Simulation summary

When W$_2$HfTa$_2$C$_5$ (space group No. 12) is calculated with PET-OMAD-S (machine-learned potential), the formation energy is -0.44 eV per atom.
When PtCrTe$_4$ (space group No. 10) is calculated with rev-vdW-DF2, the volume is 25.5 A^3/atom.